First-principles data

crystal & space group & case & observed & theory & remark & result \\
\hline
SiOCH model surface of methylated a-SiO2 (2.8 Si-CH3/nm², 1.4 OH/nm²) & - & reaction OH* + BuPO3H2 → O2P(OH)Bu* + H2O (BuPO3H2 = butylphosphonic acid), lateral cell area: 1.45 nm² & - & r2SCAN+rVV10 & one patch of a glass that a learned potential made; the slab may have a lower form & dTS(H–O) of the bond formed in the reaction 1.00 Å; dTS(Si–O) of the bond formed in the reaction 1.68 Å; O–H separation at the saddle point for the bond that breaks 1.62 Å; Si–O separation at the saddle point for the bond that breaks 2.16 Å; TS imaginary frequency (lower bound) 89 cm^-1; ΔE_ZPE of the transition state with respect to the isolated reactants 0.08 eV \\
surface reaction SiF2(CH3)2_ads → SiF(CH3)2_ads + F_ads on single-crystal Ru(0001) & - & - & - & harmonic transition-state theory on rev-vdW-DF2 & this method missed its lab check on barriers; DFT didn't follow the whole path & log10 kf(200 °C) in s⁻¹ 4.0; log10 kf(300 °C) in s⁻¹ 5.4; log10 kf(400 °C) in s⁻¹ 6.4; log10 of the reverse rate constant in s⁻¹ at 300 °C, per site at unit coverages 8.9; base-10 logarithm of the reactive sticking coefficient at 300 °C -7.2 \\
SiH2Cl2/TaSi2(10-12) (Si-terminated) & - & - & - & RPBE//rev-vdW-DF2 & the same calculation in rev-vdW-DF2 missed its lab check; some starts fell apart, so it may be short-lived & binding energy to the surface (negative if bound) 0.03 eV; reaction energy to form it from the gases HCl, SiH4 and H2 -1.40 eV \\
amorphous Ga-Zn oxide (Ga:Zn = 1:1) & - & O atom (bonded to 2 Ga; to 2 Ga and 1 Zn without the defect; 1.69 Å from the defect) at interstitial H (charge -1; as a hydroxyl; nearest metals Zn at 2.3 Å, Ga at 2.3 Å, Ga at 2.5 Å, Ga at 3.2 Å and Zn at 3.3 Å) & - & r²SCAN & not checked against measurements; a learned potential made the glass; it may ionize in a larger cell; metals trap two of the electrons, and in HSE06 such forms are almost never as stable as charge +1; includes a lasting rearrangement of the glass; without the cell's charged background, about 0.2 eV higher per unit of positive charge; with the core hole its sign may differ & initial-state chemical shift of the O 1s binding energy from its mean in the defect-free film -0.73 eV; O 1s binding energy shift without final-state effects, relative to the same atom in the absence of the defect -0.78 eV \\
P substituting for Ni at the Σ7 (321)[-111] symmetric tilt grain boundary in CsCl-type NiAl & - & substituting on the most open Ni site, one solute atom per 0.92 nm² & - & r²SCAN & not checked against measurements & impurity segregation energy with respect to a substitutional lattice site in bulk NiAl (negative if bound) -1.65 eV \\
Mo(N(CH3)2)2* → Mo(N(CH3)2)* + N(CH3)2* on the Mo(110) surface & - & - & - & r2SCAN+rVV10//rev-vdW-DF2 & this method puts whole depositions too far uphill & energy change of the surface reaction, each species adsorbed on its own 0.59 eV \\
SiHCl3/wz-ZnO(10-10), hydroxylated (terminal OH: 3.0 nm⁻², bridging OH: 3.0 nm⁻², H2O: 3.0 nm⁻²) & - & molecularly adsorbed at 0.75 per nm² & - & HSE06-D3//r2SCAN+rVV10 & not checked against measurements; at best metastable, as a reacted form is lower in r2SCAN+rVV10; a bond of the surface opens & ΔE_ads (negative means binding) -1.16 eV \\
clean W(110) & - & C atom (in C2H6Al; bonded to 3 H and Al, and to W of the surface) of the adsorbed product of the step AlMe3 → AlMe2* + Me*, areal coverage of 0.88 per square nanometer & - & r2SCAN on r2SCAN+rVV10 geometries & the product may have lower forms & C Bader charge (ground state) -0.73 e; net Bader charge of the core-ionized carbon atom, core-hole charge included -1.39 e; adsorbate Bader electron gain in the core-hole state (overstates charge transfer) 0.61 \\
amorphous InGaZnO4 & - & O vacancy holding one H (charge 0; with one electron trapped on metals) & - & r²SCAN & not checked against measurements; a learned potential made the glass; such forms are almost never the stable ones; most sites may ionize in a larger cell; some sites aren't minima in HSE06; some sites ionize in HSE06 & mean overall electron spin resonance rms line width due to In, Ga and H hyperfine structure across 16 sites 394.7 mT; lowest root-mean-square width of the overall ESR hyperfine envelope from In, Ga and H nuclei among 16 sites 36.0 mT; second-moment width √M2 of the whole EPR spectrum from In, Ga and H hyperfine couplings (highest of 16 sites) 789.6 mT; standard deviation (1σ) across 16 sites of the overall rms ESR linewidth from In, Ga and H hyperfine coupling 258.3 mT \\
amorphous In-Ga-Zn oxide (In:Ga:Zn = 10:1:1) & - & O atom (bonded to 4 In; 2.82 Å from the defect) at interstitial H (charge -1; as H on metal; nearest metals In at 1.9 Å, In at 2.3 Å, In at 2.9 Å, Ga at 3.1 Å and Ga at 3.4 Å) & - & r²SCAN & such values missed their lab check; a learned potential made the glass; usually not the lowest form at this charge & ¹⁷O C_Q 2.25 MHz; electric-field-gradient (EFG) asymmetry η 0.85 \\
β-Si3N4 & - & substitutional Zn impurity at the Si site (Zn(Si)), spin-polarized, total moment 2 μB at charge state 0 and 1 μB at charge state -1 & - & HSE & such energies were too low in their lab check & vertical emission energy for radiative electron capture at charge state 0 4.36 eV; optical ionization energy (vertical) for hole detrapping from charge 0 1.40 eV \\
amorphous phase of In-Ga-Zn-O with 4:2:3 cation stoichiometry & - & Zn atom (bonded to 4 O; 2.55 Å from the defect) at an O vacancy holding two H (charge 0; as two H on metals; the missing O was bonded to 3 In and 1 Zn; nearest metals Zn at 2.1 Å, In at 2.2 Å, In at 2.3 Å, In at 2.5 Å and Zn at 3.1 Å) & - & LAK on r2SCAN geometries & such values missed their lab check; a learned potential made the glass & ⁶⁷Zn NMR quadrupolar coupling parameter C_Q 13.8 MHz \\
unimolecular gas-phase decomposition of TaF2(OH) to TaF2 + OH & - & - & - & PBE0-D3(BJ)//ωB97X-D3(BJ) & not checked against measurements; a ground state's spin is unsure & bond cleavage energy at 0 K 5.32 eV \\
aqueous conversion of [Ru(NO3)2(H2O)4]⁺ (octahedral, doublet, ligand bound by 2 O) to [Ru(NO3)2(H2O)3]⁺ (octahedral, doublet, ligand bound by 3 O) & - & balanced by liquid water; ligand, in any protonation state: nitrate & - & r2SCAN-D4/SMD//B3LYP-D4 with no outer waters & not checked against measurements & standard-state Gibbs free energy change (25 °C) 18.4 kJ mol⁻¹ \\
GaAl7N8 & Cm & substitutional Be impurity at the Al site (Be(Al)), atomically ordered alloy, substitution at the 4b Wyckoff site, 4 neighbouring N atoms, average site–N distance 1.89 Å & - & DD-RSH-CAM & this method missed its lab check on levels & luminescence band width at room temperature for capture of an electron by the defect with charge 0 0.72 eV \\
monoclinic HfO2 & P21/c & N on O's site next to interstitial H, charge +1, spin 1/2, on the O site with 3 Hf at a mean 2.08 Å, about C1 symmetry, nucleus: O with 4 Hf at 2.15 to 2.29 Å, 2.57 Å from the atom with the most spin & - & PBEsol on HSE06 geometries & this charge is never the stable one & ¹⁷O Fermi contact term -5.51 MHz; ¹⁷O anisotropic hfi parameter (A∥ − a)/2 -7.23 MHz; nuclear quadrupole coupling constant of ¹⁷O -0.54 MHz; Voronoi spin population of the atom 0.044 electrons \\
gaseous TaCl5(C2H4)⁻ & - & doublet, anion of: pentachloro(ethylene)tantalum & - & ωB97X-D3(BJ) & - & ZPE 1.653 eV \\
Al2O3 & - & recoil event initiated on the aluminum sublattice, corundum structure, PKA coordinated by 6 O, 190-atom supercell at 0 K, recoil direction [1 -0.81 -0.19 -0.49], 39° from the direction to a bonded neighbor, impact parameter 0.7 Å with the Al atom 3.1 Å ahead, single trajectory, PKA energy 56.3 eV & - & HSE06 on r2SCAN geometries & not checked against measurements & excess potential energy ΔE_pot over the pristine lattice at the trajectory's highest-energy snapshot 37.85 eV \\
gaseous TaCl3(OEt) & - & name: trichloro(ethoxo)tantalum & - & ωB97M-V//ωB97X-D3(BJ) & - & Ta 5d contribution to the orbital from which the electron is removed in vertical ionisation 66 %; Cl 3p contribution to the orbital from which the electron is removed in vertical ionisation 18 %; Ta 6s contribution to the orbital from which the electron is removed in vertical ionisation 7 %; fraction of the vertically ionized orbital outside the occupied free-atom shells 6 %; √⟨r²⟩ of the orbital emptied upon vertical ionization 1.6 Å \\
gas-phase reaction TiFCl3 → TiCl3 + F & - & - & - & PBE0-D3(BJ) & - & bond dissociation enthalpy at 298 K 516.2 kJ mol⁻¹; entropy of reaction, ΔS_rxn (T = 298 K, P = 1 bar) 140 J/(mol K) \\
amorphous phase of In-Ga-Zn-O with 5:1:3 cation stoichiometry & - & In atom (bonded to 5 O; 2.66 Å from the defect) at an O vacancy holding one H (charge +1; as H on metal; the missing O was bonded to 3 In and 1 Zn; nearest metals In at 2.0 Å, In at 2.2 Å, Zn at 2.2 Å, In at 2.7 Å and In at 3.5 Å) & - & r²SCAN & not checked against measurements; a learned potential made the glass; without the cell's charged background, about 0.2 eV higher per unit of positive charge; with the core hole its sign may differ & initial-state chemical shift of the In 1s binding energy from its mean in the defect-free film 0.39 eV; In 1s binding energy shift without final-state effects, relative to the same atom in the absence of the defect 0.17 eV \\
YGe3 & Cmcm & DFT-r2SCAN optimised structure, c0 < a0 < b0 & - & LAK & - & resistivity–mean free path product for transport along a, constant-λ approximation 12.7 ×10⁻¹⁶ Ω m²; ρλ along the b axis at constant λ 41.5 ×10⁻¹⁶ Ω m²; (ρ₀λ)_c, constant mean free path 12.3 ×10⁻¹⁶ Ω m²; resistivity × mean free path (constant MFP, based on direction-averaged conductivity) 16.3 ×10⁻¹⁶ Ω m² \\
the gas-phase dissociation MoF2(OH) → MoF2 + OH & - & - & - & CCSD(T)//ωB97X-D3(BJ) & not checked against measurements & bond cleavage energy at 0 K 4.45 eV \\
Si & - & interstitial Ru (Ru(i)) & Si (Fd-3m): defect level below the conduction band = 0.22 eV (for Ru, acceptor, interstitial) & HSE & a lower state may be missing; less sure for a partly filled d or f shell; a charge may not be stable; this method missed its lab check & acceptor ionization energy (0/-) 1.08 eV; (0/-) CTL below the CBM 0.06 eV \\